First-principles data

With PBEsol, with HSE06's band energies, we obtain for FeSi-type RuSi (space group P213) a valley factor (electrons) of 19.7.

Calculations on AlSiP (space group R3m) with PBEsol, with HSE06's band energies (remark: not converged) yield a valley factor (electrons) of 8.1.